First-principles data

tetragonal Ni₁₁Ge₂Se₄ in P4mm (+2.4% isotropic strain within the (001) plane) was studied in rev-vdW-DF2, where its density of states within about 0.4 eV of the Fermi level equals 0.728 states/eV per atom, its energy relative to the unstrained cell equals 7.836 meV/atom and its mean in-plane stress, positive in tension equals 3.298 GPa.

hexagonal NbMoN₂ in P6̄m2 was studied in PBE, where its volume equals 10.5 Å³/atom.

α-Mg (at 8 GPa) was studied in PBE (remark: doubtful), where its mean Fermi velocity equals 8.951 10⁵ m/s.

Within PBE, orthorhombic MnCuCoNi₅ in Pmmm is found to have a net moment of 0.89 μB/atom.

Within PBE, cubic CsRbPtCl₆ in F4̄3m (at 8 GPa) is found to have a mean electron mass of 0.51 m_e.

Within PBE, tetragonal Li₄AgI₅ in I4/mmm is found to have an energy of formation of -1.09 eV/atom.

Within HSE06, tetragonal ScHf₂TaO₈ in I4̄ (+3% isotropic strain within the (001) plane) is found to have a computed band gap of 5.11 eV.

Experimentally, Pb0.5Sr0.5TiO3 (alloy) has an optical gap of 3.55 eV (film). tetragonal PbSrTi₂O₆ in P4/mmm (+3% [110]/[001] shear strain) was studied in AM05, where its computed band gap equals 1.80 eV.

Within PBE+rVV10L, cubic ordered InP₀.₅As₀.₅ in F4̄3m (remark: doubtful: it includes the strain energy of another functional's geometry) is found to have an energy relative to the R3m order of -0.024 meV/atom.

Within r²SCAN, rhombohedral TiMoC₂ in R3̄m (uniaxial strain ε = +1.2% along [0001]) is found to have a lattice constant a of 3.047 Å, a lattice constant c of 15.33 Å, a density of 6.783 g/cm³, a mean distance to the nearest neighbour of 2.169 Å, a shortest distance from C to its first shell of neighbours of 2.164 Å and a longest distance from C to its first shell of neighbours of 2.184 Å.

Within EAM (force field), orthorhombic FeNi₇ in Cmmm (uniaxial strain ε = +2.4% along [001]) is found to have an energy relative to the unstrained cell of 3.657 meV/atom and a uniaxial stress, positive in tension of 4.223 GPa.

Within PBE, orthorhombic YGa₃N₄ in Cmmm is found to have a volume of 11.1 Å³/atom.

monoclinic CdZn₂O₃ in Cm was studied in PBEsol, where its lattice constant a equals 12.36 Å, its lattice constant b equals 3.320 Å, its lattice constant c equals 7.975 Å, its density equals 6.131 g/cm³, its mean distance to the nearest neighbour equals 1.998 Å and its β of the conventional cell equals 105.5 °.

Rh3Si2 in P-3m1 (-2% biaxial strain in the (0001) plane) was studied in r²SCAN, where its volume equals 13.6 Å³/atom.

tetragonal Ti₂HgN₂ in P4mm was studied in MACE-MPA-0 (machine-learned potential) (remark: without LO-TO splitting), where its top optical phonon equals 520 cm-1.

Within PET-OMat-S (machine-learned potential), monoclinic CdHg₄ZnS₆ in Cm is found to have an energy of formation of -0.32 eV/atom.